First-principles data

crystal  symmetry  case  theory  remark  result
baddeleyite (ZrO2)  -  niobium-scandium pair (Nb_Zr–Sc_Zr), ground-state structure at each charge state q  HSE06  the pair may not be bound; the supercell may bias an open shell's anisotropy; its two charges lie on unlike sites or axes; not checked against measurements  CTL (-1/-2) referenced to the valence band edge, cell volume changed hydrostatically by -1.5% 4.754 eV; CTL (-1/-2) referenced to the valence band edge, cell volume changed hydrostatically by +1.5% 4.627 eV; defect level E(-1/-2) − Ev, (001) biaxial strain of -2% 4.914 eV; defect level E(-1/-2) − Ev, (001) biaxial strain of +2% 4.496 eV; thermodynamic transition level ε(-1/-2) relative to the valence band maximum, uniaxial stress along [100] giving -1% strain 4.743 eV; thermodynamic transition level ε(-1/-2) relative to the valence band maximum, uniaxial stress along [100] giving +1% strain 4.622 eV
corundum (Al2O3)  -  hafnium-silicon pair (Hf_Al–Si_Al), ground-state structure at each charge state q  HSE06  not checked against measurements  CTL (0/-2) referenced to the valence band edge, cell volume changed hydrostatically by -1.5% 7.516 eV; CTL (0/-2) referenced to the valence band edge, cell volume changed hydrostatically by +1.5% 7.281 eV; defect level E(0/-2) − Ev, (001) biaxial strain of -2% 7.770 eV; defect level E(0/-2) − Ev, (001) biaxial strain of +2% 6.822 eV; ε(0/-2) − E_VBM for the lowest-energy orientation under [100] uniaxial stress at -1% strain 7.461 eV; ε(0/-2) − E_VBM for the lowest-energy orientation under [100] uniaxial stress at +1% strain 7.295 eV
cubic Sc2O3  -  zirconium-vacancy pair (Zr_Sc–v_O), ground-state structure at each charge state q  HSE06  the supercell may bias an open shell's anisotropy; not checked against measurements  CTL (0/-1) referenced to the valence band edge, cell volume changed hydrostatically by -1.5% 5.320 eV; CTL (0/-1) referenced to the valence band edge, cell volume changed hydrostatically by +1.5% 5.247 eV; ε(0/-1) − E_VBM at -2% (001) biaxial strain, lowest-energy orientation 5.247 eV; ε(0/-1) − E_VBM at +2% (001) biaxial strain, lowest-energy orientation 5.122 eV; ε(0/-1) − E_VBM for the lowest-energy orientation under [110] uniaxial stress at -1% strain 5.282 eV; ε(0/-1) − E_VBM for the lowest-energy orientation under [110] uniaxial stress at +1% strain 5.252 eV
CuAu-type GaInAs2  -  sulfur-vacancy pair (S_As–v_Ga), ordered alloy, lowest-energy configuration for each charge state  HSE06  not checked against measurements  CTL (-1/-2) referenced to the valence band edge, cell volume changed hydrostatically by -1.5% 0.351 eV; CTL (-1/-2) referenced to the valence band edge, cell volume changed hydrostatically by +1.5% 0.382 eV; defect level E(-1/-2) − Ev, (001) biaxial strain of -2% 0.240 eV; defect level E(-1/-2) − Ev, (001) biaxial strain of +2% 0.439 eV; Fermi level above EV at which the stable charge state changes between -1 and -2, for the lowest-energy defect orientation at -1% strain under uniaxial stress along [100], indexed on the tetragonal cell 0.288 eV; Fermi level above EV at which the stable charge state changes between -1 and -2, for the lowest-energy defect orientation at +1% strain under uniaxial stress along [100], indexed on the tetragonal cell 0.352 eV
wurtzite GaN  P63mc  germanium-lithium pair (Ge_Ga–Li_Ga), ground-state structure at each charge state q  HSE06  its two charges lie on unlike sites or axes; not checked against measurements  CTL (+1/0) referenced to the valence band edge, cell volume changed hydrostatically by -1.5% 0.236 eV; CTL (+1/0) referenced to the valence band edge, cell volume changed hydrostatically by +1.5% 0.288 eV; defect level E(+1/0) − Ev, (001) biaxial strain of -2% 0.166 eV; defect level E(+1/0) − Ev, (001) biaxial strain of +2% 0.245 eV; ε(+1/0) − E_VBM for the lowest-energy orientation under [100] uniaxial stress at -1% strain 0.232 eV; ε(+1/0) − E_VBM for the lowest-energy orientation under [100] uniaxial stress at +1% strain 0.258 eV
4H-SiC  -  titanium-fluorine pair (Ti_Si–F_i), ground-state structure at each charge state q  HSE06  its two charges lie on unlike sites or axes; not checked against measurements  CTL (+1/-1) referenced to the valence band edge, cell volume changed hydrostatically by -1.5% 1.241 eV; CTL (+1/-1) referenced to the valence band edge, cell volume changed hydrostatically by +1.5% 1.263 eV; defect level E(+1/-1) − Ev, (001) biaxial strain of -2% 1.241 eV; defect level E(+1/-1) − Ev, (001) biaxial strain of +2% 1.073 eV; ε(+1/-1) − E_VBM for the lowest-energy orientation under [100] uniaxial stress at -1% strain 1.198 eV; ε(+1/-1) − E_VBM for the lowest-energy orientation under [100] uniaxial stress at +1% strain 1.200 eV
diamond-cubic Ge  Fd-3m  bismuth-vacancy pair (Bi_Ge–v_Ge), ground-state structure at each charge state q  HSE06  the spin is unsure  CTL (-1/-2) referenced to the valence band edge, cell volume changed hydrostatically by -1.5% 0.433 eV; CTL (-1/-2) referenced to the valence band edge, cell volume changed hydrostatically by +1.5% 0.424 eV; ε(-1/-2) − E_VBM at -2% (001) biaxial strain, lowest-energy orientation 0.327 eV; ε(-1/-2) − E_VBM at +2% (001) biaxial strain, lowest-energy orientation 0.231 eV; ε(-1/-2) − E_VBM for the lowest-energy orientation under [110] uniaxial stress at -1% strain 0.346 eV; ε(-1/-2) − E_VBM for the lowest-energy orientation under [110] uniaxial stress at +1% strain 0.355 eV
diamond cubic Si  Fd-3m  Ga on Si's site next to interstitial Cr, in its lowest form at each charge  HSE06  -  CTL (+1/0) referenced to the valence band edge, cell volume changed hydrostatically by -1.5% 0.270 eV; CTL (+1/0) referenced to the valence band edge, cell volume changed hydrostatically by +1.5% 0.272 eV; ε(+1/0) − E_VBM at -2% (001) biaxial strain, lowest-energy orientation 0.259 eV; ε(+1/0) − E_VBM at +2% (001) biaxial strain, lowest-energy orientation 0.172 eV; ε(+1/0) − E_VBM for the lowest-energy orientation under [110] uniaxial stress at -1% strain 0.230 eV; ε(+1/0) − E_VBM for the lowest-energy orientation under [110] uniaxial stress at +1% strain 0.250 eV
ZrHfO4  Pc  magnesium-yttrium pair (Mg_Hf–Y_Zr), ordered alloy, lowest-energy configuration for each charge state  HSE06  the pair may not be bound; its two charges lie on unlike sites or axes; not checked against measurements  CTL (-1/-3) referenced to the valence band edge, cell volume changed hydrostatically by -1.5% 1.382 eV; CTL (-1/-3) referenced to the valence band edge, cell volume changed hydrostatically by +1.5% 1.332 eV; defect level E(-1/-3) − Ev, (001) biaxial strain of -2% 1.387 eV; defect level E(-1/-3) − Ev, (001) biaxial strain of +2% 1.361 eV; thermodynamic transition level ε(-1/-3) relative to the valence band maximum, uniaxial stress along [100] giving -1% strain 1.347 eV; thermodynamic transition level ε(-1/-3) relative to the valence band maximum, uniaxial stress along [100] giving +1% strain 1.359 eV
rutile SnO2  P42/mnm  Nb on Sn's site next to a vacancy of Sn, in its lowest form at each charge  HSE06  the supercell may bias an open shell's anisotropy; not checked against measurements  CTL (-2/-3) referenced to the valence band edge, cell volume changed hydrostatically by -1.5% 2.119 eV; CTL (-2/-3) referenced to the valence band edge, cell volume changed hydrostatically by +1.5% 2.075 eV; defect level E(-2/-3) − Ev, (001) biaxial strain of -2% 2.121 eV; defect level E(-2/-3) − Ev, (001) biaxial strain of +2% 2.086 eV; ε(-2/-3) − E_VBM for the lowest-energy orientation under [100] uniaxial stress at -1% strain 2.109 eV; ε(-2/-3) − E_VBM for the lowest-energy orientation under [100] uniaxial stress at +1% strain 2.105 eV
zinc-blende GaAs  F-43m  interstitial N, in its lowest form at each charge  HSE06  -  CTL (0/-1) referenced to the valence band edge, cell volume changed hydrostatically by -1.5% 0.920 eV; CTL (0/-1) referenced to the valence band edge, cell volume changed hydrostatically by +1.5% 0.927 eV; ε(0/-1) − E_VBM at -2% (001) biaxial strain, lowest-energy orientation 0.835 eV; ε(0/-1) − E_VBM at +2% (001) biaxial strain, lowest-energy orientation 0.797 eV; ε(0/-1) − E_VBM for the lowest-energy orientation under [110] uniaxial stress at -1% strain 0.887 eV; ε(0/-1) − E_VBM for the lowest-energy orientation under [110] uniaxial stress at +1% strain 0.881 eV
rhombohedral AlLaO3  -  calcium-hydrogen pair (Ca_La–H_i), ground-state structure at each charge state q  HSE06  rough, as the host's stress is far from linear; the supercell may bias an open shell's anisotropy; not checked against measurements  CTL (+1/0) referenced to the valence band edge, cell volume changed hydrostatically by -1.5% 0.156 eV; CTL (+1/0) referenced to the valence band edge, cell volume changed hydrostatically by +1.5% 0.189 eV; defect level E(+1/0) − Ev, (001) biaxial strain of +2% 0.163 eV
zinc-blende InP  F-43m  P on In's site next to P on In's site, in its lowest form at each charge  HSE06  -  CTL (+2/0) referenced to the valence band edge, cell volume changed hydrostatically by -1.5% 1.139 eV; CTL (+2/0) referenced to the valence band edge, cell volume changed hydrostatically by +1.5% 1.123 eV; ε(+2/0) − E_VBM at -2% (001) biaxial strain, lowest-energy orientation 1.050 eV; ε(+2/0) − E_VBM at +2% (001) biaxial strain, lowest-energy orientation 1.017 eV; ε(+2/0) − E_VBM for the lowest-energy orientation under [110] uniaxial stress at -1% strain 1.066 eV; ε(+2/0) − E_VBM for the lowest-energy orientation under [110] uniaxial stress at +1% strain 1.125 eV
HfO2  Pca21  F on O's site next to La on Hf's site, in its lowest form at each charge  HSE06  not checked against measurements  CTL (0/-2) referenced to the valence band edge, cell volume changed hydrostatically by -1.5% 5.558 eV; CTL (0/-2) referenced to the valence band edge, cell volume changed hydrostatically by +1.5% 5.505 eV; defect level E(0/-2) − Ev, (001) biaxial strain of -2% 5.443 eV; defect level E(0/-2) − Ev, (001) biaxial strain of +2% 5.594 eV; thermodynamic transition level ε(0/-2) relative to the valence band maximum, uniaxial stress along [100] giving -1% strain 5.511 eV; thermodynamic transition level ε(0/-2) relative to the valence band maximum, uniaxial stress along [100] giving +1% strain 5.546 eV
MgO  Fm-3m  F on O's site next to Ti on Mg's site, in its lowest form at each charge  HSE06  the pair may not be bound; the supercell may bias an open shell's anisotropy; not checked against measurements  CTL (+2/+1) referenced to the valence band edge, cell volume changed hydrostatically by -1.5% 4.251 eV; CTL (+2/+1) referenced to the valence band edge, cell volume changed hydrostatically by +1.5% 4.267 eV; ε(+2/+1) − E_VBM at -2% (001) biaxial strain, lowest-energy orientation 4.232 eV; ε(+2/+1) − E_VBM at +2% (001) biaxial strain, lowest-energy orientation 4.292 eV; ε(+2/+1) − E_VBM for the lowest-energy orientation under [110] uniaxial stress at -1% strain 4.228 eV; ε(+2/+1) − E_VBM for the lowest-energy orientation under [110] uniaxial stress at +1% strain 4.225 eV
wurtzite ZnO  P63mc  copper-silicon pair (Cu_Zn–Si_Zn), ground-state structure at each charge state q  HSE06  a doubtful electronic state; not checked against measurements  CTL (+2/+1) referenced to the valence band edge, cell volume changed hydrostatically by -1.5% 1.837 eV; CTL (+2/+1) referenced to the valence band edge, cell volume changed hydrostatically by +1.5% 1.860 eV; defect level E(+2/+1) − Ev, (001) biaxial strain of +2% 1.970 eV; ε(+2/+1) − E_VBM for the lowest-energy orientation under [100] uniaxial stress at -1% strain 1.811 eV; ε(+2/+1) − E_VBM for the lowest-energy orientation under [100] uniaxial stress at +1% strain 1.833 eV
w-AlN  -  calcium-vacancy pair (Ca_Al–v_N), ground-state structure at each charge state q  HSE06  not checked against measurements  CTL (+1/0) referenced to the valence band edge, cell volume changed hydrostatically by -1.5% 1.691 eV; CTL (+1/0) referenced to the valence band edge, cell volume changed hydrostatically by +1.5% 1.790 eV; defect level E(+1/0) − Ev, (001) biaxial strain of -2% 1.776 eV; defect level E(+1/0) − Ev, (001) biaxial strain of +2% 1.708 eV; ε(+1/0) − E_VBM for the lowest-energy orientation under [100] uniaxial stress at -1% strain 1.743 eV; ε(+1/0) − E_VBM for the lowest-energy orientation under [100] uniaxial stress at +1% strain 1.728 eV